DFT results

Within DFT (PBEsol), the Cd-Mg-Au-Sn compound CdMgAuSn (F-43m, #216) is found to have a computed energy gap of 0.0 eV.
Within DFT (PBE), the Sc-Mo-Cr compound ScMo2Cr (P2/m, #10) is found to have a density of states N(E) averaged over approximately EF ± 0.2 eV of 1.065 states/eV per atom and a mean carrier speed at the Fermi energy of 3.507 10⁵ m/s.